According to DD-PBE0 on HSE06 geometries, the Ir_Ga defect in InGaZnO4 (indium gallium zinc oxide) (P2/m) (Ga and Zn ordered in rows, charge 0, spin 1, about Cs symmetry, nucleus: Zn with 4 O at 1.96 to 2.00 Å, 3.44 Å from the atom with the most spin, mean of 2 alike) has a quadrupole coupling eQVzz/h of ⁶⁷Zn of 5.38 MHz and a net spin on the atom (in its Voronoi cell) of 0.008 electrons.